When a rearranged form of bare C54-TiSi₂(001), after adsorbing 11.5 I per nm² (simulation cell with a 1.57 nm² cross-section parallel to the surface) is calculated with RPBE//r2SCAN+rVV10 (remark: a rebuilt layer, which a real surface needn't reach), the surface work function is 5.04 eV and the work-function difference, modified minus unmodified surface is 0.74 eV.

We ran RPBE//r2SCAN+rVV10 on Cl-covered Rh(100) at a coverage of 3.5 Cl atoms/nm², starting from the clean surface (simulation cell with a 1.15 nm² cross-section parallel to the surface) (remark: r2SCAN+rVV10 missed its lab check on level shifts) and found that its surface work function is 4.71 eV and its work-function difference, modified minus unmodified surface is -0.21 eV.